DFT results

| compound | symmetry | functional | result |
|---|---|---|---|
| AlAg2Li | Fm-3m, no. 225 | GGA-PBEsol | electron-phonon coupling parameter 0.282; mean free path l_e of conduction electrons at room temperature 19.32 nm |
| Pt3AuInSn | P3m1 | GGA-PBEsol | lowest zone-centre optic mode frequency (negative when imaginary) 39.33 1/cm |